Simulation summary

formula, space group, method, remark, formation enthalpy [eV/atom]
SrIrGaO₆, P312, DFT (LDA), doubtful: it includes the strain energy of another functional's geometry, -1.82
MnGa2O4, C2/m, DFT-r2SCAN, not the ground state, -1.97
HfTaVC₂, R3m, DFT-HSE06, doubtful: it includes the strain energy of another functional's geometry, -0.67
TiV₃O₈, Immm, WC, doubtful: it includes the strain energy of another functional's geometry, -2.78